Calculated properties

compound, symmetry, system, method, remark, result
TiNbSe4, P2/m, -, GFN1-xTB (tight binding), doubtful: it relaxed to a cell whose proportions differ from the given one's by over 8%, density of states within about 0.2 eV of the Fermi level 1.361 states/eV per atom
monoclinic ZnHgCd2S4, Cm, -, HSE06 hybrid DFT, -, computed band gap 1.73 eV
trigonal GaMg2La3, P-3m1, -, DFT (PBEsol), -, formation energy -0.24 eV per atom
tetragonal TiZrIn2, P4mm, -, PET-OMAD-S (machine-learned potential), -, formation energy -0.07 eV per atom
trigonal CdLiRbS2, P3m1, -, MS1, -, formation energy -1.10 eV per atom
orthorhombic Ca3BaS4, Cmmm, -, HSE06 hybrid DFT, -, computed band gap 3.18 eV
MgIr2Ga, P4/mmm, +0.75% biaxial strain in the (100) plane, r2SCAN meta-GGA, -, lattice constant c 3.082 Å; density 14.01 g/cm³; mean distance to the nearest neighbour 2.630 Å; shortest distance from Mg to its first shell of neighbours 2.630 Å; longest distance from Mg to its first shell of neighbours 2.653 Å; strain normal to the (100) plane -0.558 %
tetragonal PbSnIn2, I-4m2, "+2% uniaxial strain along [010], other dimensions held", r2SCAN+rVV10, doubtful, mean Fermi velocity 10.06 10⁵ m/s